First-principles data

We ran PET-OMat-S (machine-learned potential) on cubic C1 Fe4 (space group #221) and found that its longitudinal speed of sound in a polycrystal is 5.989 km/s, its transverse speed of sound in a polycrystal is 2.535 km/s and its elastic Debye temperature is 387.9 K.